Computed values

r2SCAN meta-GGA predicts that LaMn₅P₃ (Cmcm) has a heat of formation of -0.73 eV atom⁻¹.